According to r2SCAN, Ba2Rh3IrO12 [R3m] has a mean Bader charge (Ba) of 1.68 e, a mean Bader charge (Rh) of 1.80 e, a mean Bader charge (Ir) of 2.31 e and a mean Bader charge (O) of -0.92 e.
According to r2SCAN, the lithium palladium germanide Li5Pd6Ge [#65] has a mean Bader charge (Li) of 0.84 e, a mean Bader charge (Pd) of -0.76 e and a mean Bader charge (Ge) of 0.36 e.
At the r2SCAN level, the nickel phosphide Ni5P [#12] shows a mean Bader charge (Ni) of 0.05 e and a mean Bader charge (P) of -0.24 e.
According to r2SCAN+rVV10, the strontium palladium antimonide Sr3Pd4Sb4 [#47] has a mean Bader charge (Sr) of 1.43 e, a mean Bader charge (Pd) of -0.66 e and a mean Bader charge (Sb) of -0.41 e.
According to r2SCAN, PSb2Sc6 [#189] has a mean Bader charge (Sc) of 1.20 e, a mean Bader charge (Sb) of -2.28 e and a mean Bader charge (P) of -2.63 e.
At the r2SCAN level, intermetallic BaPd2Ga5 [#71] shows a mean Bader charge (Ba) of 1.24 e, a mean Bader charge (Pd) of -0.96 e and a mean Bader charge (Ga) of 0.13 e.
At the r2SCAN+U level, B5CoLaO10 [#14] shows a mean Bader charge (La) of 2.28 e, a mean Bader charge (Co) of 1.46 e, a mean Bader charge (B) of 2.43 e and a mean Bader charge (O) of -1.59 e.
At the r2SCAN level, the scandium rhodium nitride Sc3RhN [#63] shows a mean Bader charge (Sc) of 1.45 e, a mean Bader charge (Rh) of -2.36 e and a mean Bader charge (N) of -2.00 e.
According to r2SCAN+rVV10, C9H14N2O2S [#2] has a mean Bader charge (C) of 0.40 e, a mean Bader charge (H) of 0.11 e, a mean Bader charge (O) of -1.20 e, a mean Bader charge (N) of -1.31 e and a mean Bader charge (S) of -0.05 e.
At the r2SCAN level, intermetallic Sc5MgAl6 [#71] shows a mean Bader charge (Sc) of 1.28 e, a mean Bader charge (Mg) of 1.53 e and a mean Bader charge (Al) of -1.32 e.
At the r2SCAN+U level, the rubidium uranium neptunium oxide Rb2U3NpO12 [#12] shows a mean Bader charge (Rb) of 0.92 e, a mean Bader charge (U) of 2.99 e, a mean Bader charge (Np) of 2.75 e and a mean Bader charge (O) of -1.13 e.
At the r2SCAN level, ScNi2Ge [Cmcm] shows a mean Bader charge (Sc) of 1.59 e, a mean Bader charge (Ni) of -0.58 e and a mean Bader charge (Ge) of -0.42 e.